At the r2SCAN+rVV10 level, the antipolar Pbca phase of HfO2 with Al and Nb substituted on 3.12% and 3.12% of the cation sites, respectively (stress-free, Hf30AlNbO64 SQS supercell, one configuration) shows an average effective coordination number of Al of 5.5, a mean bond distance of Al to its bonded neighbours of 1.979 Å, an average effective coordination number of Hf of 6.8, a mean bond distance of Hf to its bonded neighbours of 2.132 Å, an average effective coordination number of Nb of 6.6 and a mean bond distance of Nb to its bonded neighbours of 2.046 Å.